{"formula": "4H-SiC", "case": "interstitial Ir, net spin 1 μB at charge 0 and 0 μB at charge -1", "xc": "DD-r2SCAN + one-dimensional multiphonon theory with HSE06 coupling", "remark": "from an extrapolated curve; other routes probably dominate; such values missed their lab check badly, and real capture can be far faster", "hole capture cross section by direct multiphonon emission at 300 K for the defect in charge state -1 [cm²]": 5.7e-24}